Simulation summary

We ran r²SCAN+rVV10 on a (112̄3)-oriented surface of rhombohedral cobalt aluminum rhodium sulfide (Co₂AlRh₃S₈) (space group No. 166) and found that its surface energy is 1.3 J/m². When rhombohedral magnesium zirconium nitride (Mg₃Zr₁₂N₁₆) (space group No. 166) is calculated with r2SCAN, the shear modulus is 170 GPa and the Young's modulus is 413 GPa. We ran Boltzmann equation in PET-OMat, on a structure that the potential relaxed and DFT didn't on orthorhombic barium chromium vanadium oxide (BaCr₂VO₆) (space group No. 63) (temperature: 300) (remark: without scattering by spins) and found that its mean lattice thermal conductivity at 300 K by the Boltzmann equation in a learned potential is 7.74 W/(m K), its lattice thermal conductivity in its best direction at 300 K by the Boltzmann equation in a learned potential is 10.44 W/(m K), its lattice thermal conductivity in its worst direction at 300 K by the Boltzmann equation in a learned potential is 3.96 W/(m K), its ratio of the best direction's lattice thermal conductivity to the worst's at 300 K by the Boltzmann equation in a learned potential is 2.63, its mean lattice thermal conductivity with one isotope of each element at 300 K by the Boltzmann equation in a learned potential is 7.79 W/(m K) and its lattice thermal conductivity along a at 300 K by the Boltzmann equation in a learned potential is 10.44 W/(m K). We ran r²SCAN with independent particles and G0W0's gap, where absorption reaches 1 per μm on tetragonal AlSbO₄ (space group No. 113) (gap: G0W0, wavelength: 589, thickness: 500) (remark: 2.16 eV above the gap) and found that its photon energy at which absorption reaches 1 per μm is 4.53 eV. When Cs2(NO3)Br (space group Pnma) is calculated with DD-r²SCANH with spin-orbit coupling, the excess of the least direct gap over the band gap by DD-r2SCANH is 0.00 eV. As measured, BC2N (phase not stated) has a band gap of 2.0 eV. We ran HSE06 on rhombohedral BC₂N (space group No. 160) and found that its calculated band gap is 5.0 eV. We ran r²SCAN+U on V2WO8 (space group P212121) and found that its calculated band gap is 2.1 eV. When SrGaSn (space group P3m1) is calculated with LDA, the bulk modulus is 47 GPa. We ran r2SCAN on a (112̄0)-oriented surface of rhombohedral tungsten rhenium carbide (W₂ReC₃) (space group No. 155) and found that its surface energy is 3.6 J/m². As measured, GaP (sphalerite, F-43m) has a formation enthalpy of -24.4 kcal/mol (298 K, dissociation pressure). We ran r2SCAN on wurtzite GaP and found that its energy of formation is -0.5 eV per atom. When tetragonal SiB₄As₃ (space group No. 121) is calculated with PBEsol, the resistivity at 300 K of a square wire 8 nm wide is 29.9 μΩ cm. We ran r²SCAN+rVV10 on CsBa2I5 (space group P21/c) and found that its net moment is 0.0 μB per atom. When trigonal thallium nickel iridium telluride (Tl₂Ni₃IrTe₆) (space group No. 164) is calculated with r²SCAN+rVV10, the density is 8.94 g/cm³, the energy above competing phases is 25 meV/atom, the cohesive energy is 3.76 eV/atom and the states at Fermi level is 0.249 per eV per atom. We ran r²SCAN+U on cubic copper molybdenum oxide (Cu₃MoO₆) (space group No. 205) and found that its density is 5.43 g/cm³ and its energy above competing phases is 18 meV/atom. When tetragonal intermetallic MgIn (space group No. 88) (spin-restricted) is calculated with r2SCAN, the calculated band gap is 0.0 eV. We ran G0W0@r²SCAN on orthorhombic SiC (space group No. 36) and found that its calculated least direct gap by G0W0 with spin-orbit coupling is 4.04 eV and its calculated excess of the least direct gap over the band gap by G0W0 with spin-orbit coupling is 0.58 eV.